Simulation summary

crystal, symmetry, theory, result
ordered Cs₀.₅Li₀.₅BCl₄, #148, r2SCAN+rVV10, m*_DOS (electrons) 6.9 m_e; N_c at 300 K 4.5e+20 per cm³; gap to the next-higher conduction band 0.00 eV; effective mass (holes) 6.9 m_e; hole DOS mass m_dh 18 m_e; N_V (300 K) 1.8e+21 per cm³
Sr₂Pb₂CuFeO₆, #30, r2SCAN+U, effective electron mass in the c direction 0.91 m_e; electron effective mass m_e* along the b direction 0.93 m_e; a-axis electron effective mass 24 m_e